Calculations on the reaction Ru(tmm)(CO)3 → Ru(tmm)(CO)2* + CO (Ru(tmm)(CO)3 = tricarbonyl(trimethylenemethane)ruthenium) at a full inhibitor layer of pivalic acid (bound by tBuCOOH + OH* → C5H9O2* + H2O; 2.8 per nm²) on OH-terminated amorphous SiO2 (4.1 OH nm⁻²) (1.45 nm² supercell, gas pressure 10 Pa) with transition-state theory on HSE06-D3(BJ)//r2SCAN+rVV10 (remark: not checked against measurements; one patch of a glass that a learned potential made; the slab has a lower form; with estimated vibrations) yield a log10(net TOF / s⁻¹) at 150 °C, without competing reactions of -26.8, a log10(net TOF / s⁻¹) at 250 °C, without competing reactions of -22.0 and a log10(net TOF / s⁻¹) at 350 °C, without competing reactions of -18.7.
With transition-state theory on optB88-vdW//r2SCAN+rVV10, we obtain for the reaction MoO2Cl2 → MoO2Cl2* (between the inhibitors) at a full inhibitor layer of butylamine (bound by BuNH2 → C4H10N* + ½ H2; 5.6 per nm²) on TiN (100), bare (1.78 nm² supercell, gas pressure 10 Pa) (remark: not checked against measurements; from a constrained structure, not a true saddle; the top may be a constrained point on the way into the layer; with estimated vibrations) a log10(net TOF / s⁻¹) at 250 °C, without competing reactions of -0.6, a log10(net TOF / s⁻¹) at 400 °C, without competing reactions of -0.6 and a log10(net TOF / s⁻¹) at 550 °C, without competing reactions of -0.5.
With transition-state theory on HSE06-D3(BJ)//r2SCAN+rVV10, we obtain for the reaction MoCl5 → MoCl4(NH)* + Cl* (in which its Mo-Cl bond parts, with what it took from the surface in brackets) on AlN(0001) with three NH2 and one NH3 per four surface Al atoms (1.00 nm² supercell, gas pressure 10 Pa) (remark: r2SCAN+rVV10 missed its lab check on sticking probabilities; includes a surface proton's move; other bonds change too; the polar slab has an unscreened field; with estimated vibrations) a log10(net TOF / s⁻¹) at 150 °C, without competing reactions of -6.0, a log10(net TOF / s⁻¹) at 250 °C, without competing reactions of -2.5, a log10(net TOF / s⁻¹) at 350 °C, without competing reactions of -2.0 and a log10(net TOF / s⁻¹) at 450 °C, without competing reactions of -2.0.
Calculations on the reaction [C11H19O2]* + HfCl4 → Cl* + [C11H19O2]HfCl3 at a full inhibitor layer of 2,2,6,6-tetramethyl-3,5-heptanedione (enol) (bound by Hthd + NH2* → C11H19O2* + NH3; 1.7 per nm²) on amorphous Si3N4 surface with 4.3 NH2 nm⁻² and 4.3 NH nm⁻² (1.16 nm² supercell, gas pressure 10 Pa) with transition-state theory on HSE06-D3(BJ)//r2SCAN+rVV10 (remark: not checked against measurements; from a constrained structure, not a true saddle; its edge-sharing tetrahedra may be unusually reactive; one patch of a glass that a learned potential made; the final products' energy is unknown; the slab has a lower form; with estimated vibrations) yield a log10(net TOF / s⁻¹) at 150 °C, without competing reactions of -34.8, a log10(net TOF / s⁻¹) at 250 °C, without competing reactions of -28.5 and a log10(net TOF / s⁻¹) at 350 °C, without competing reactions of -24.2.
With transition-state theory on optB88-vdW//r2SCAN+rVV10, we obtain for the reaction O-H* + MoCl5 → O-MoCl4* + HCl at a full inhibitor layer of butylphosphonic acid (bound by BuPO3H2 + OH* → PC4H10O3* + H2O; 1.4 per nm²), less one molecule per cell, on a-WO3 with 4.1 OH/nm² (W native oxide model) (1.46 nm² supercell, gas pressure 10 Pa) (remark: not checked against measurements; one patch of a glass that a learned potential made; with estimated vibrations) a log10(net TOF / s⁻¹) at 250 °C, without competing reactions of 3.8, a log10(net TOF / s⁻¹) at 400 °C, without competing reactions of 2.9 and a log10(net TOF / s⁻¹) at 550 °C, without competing reactions of 2.2.
With transition-state theory on optB88-vdW//r2SCAN+rVV10, we obtain for the reaction MoO2(acac)2 → C10H13MoO6* + H* (by C-H scission; MoO2(acac)2 = bis(acetylacetonato)dioxomolybdenum) at a full inhibitor layer of bis(dimethylamino)dimethylsilane (bound by SiMe2(NMe2)2 → SiC6H17N2* + ½ H2; 2.0 per nm²) on clean Mo(110) surface (1.54 nm² supercell, gas pressure 10 Pa) (remark: not checked against measurements; a product has no bond to the surface, and might desorb; assumes that the H is carried off; the adsorbed precursor is ionized, so this holds only at about one per cell; the inhibitors move aside, over an unknown barrier; with estimated vibrations) a log10(net TOF / s⁻¹) at 150 °C, without competing reactions of -0.3, a log10(net TOF / s⁻¹) at 250 °C, without competing reactions of -0.7 and a log10(net TOF / s⁻¹) at 350 °C, without competing reactions of -1.4.
Calculations on the reaction Mo(MeCp)(CO)2(NO) → O* + C8H7MoNO2* (Mo(MeCp)(CO)2(NO) = dicarbonyl(methylcyclopentadienyl)(nitrosyl)molybdenum) at a full inhibitor layer of acetylacetone (enol) (bound by Hacac → C5H7O2* + ½ H2; 2.7 per nm²), less one molecule per cell, on clean W(110) surface (1.48 nm² supercell, gas pressure 10 Pa) with transition-state theory on rev-vdW-DF2//r2SCAN+rVV10 (remark: not checked against measurements; from a constrained structure, not a true saddle; with estimated vibrations) yield a log10(net TOF / s⁻¹) at 150 °C, without competing reactions of 4.2, a log10(net TOF / s⁻¹) at 250 °C, without competing reactions of 4.2 and a log10(net TOF / s⁻¹) at 350 °C, without competing reactions of 4.1.
With transition-state theory on optB88-vdW//r2SCAN+rVV10, we obtain for the reaction [C5H13O2Si]* + Ru(tmm)(CO)3 → [C5H13O2Si]Ru(tmm)(CO)2* + CO (Ru(tmm)(CO)3 = tricarbonyl(trimethylenemethane)ruthenium) at a full inhibitor layer of trimethoxy(propyl)silane (bound by Si(nPr)(OMe)3 + H* → SiC5H13O2* + CH4O; 2.0 per nm²) on OH-terminated amorphous TiO2 (4.1 OH nm⁻²) (1.46 nm² supercell, gas pressure 10 Pa) (remark: not checked against measurements; an unconfirmed saddle; one patch of a glass that a learned potential made; with estimated vibrations) a log10(net TOF / s⁻¹) at 150 °C, without competing reactions of -10.3, a log10(net TOF / s⁻¹) at 250 °C, without competing reactions of -8.5 and a log10(net TOF / s⁻¹) at 350 °C, without competing reactions of -7.3.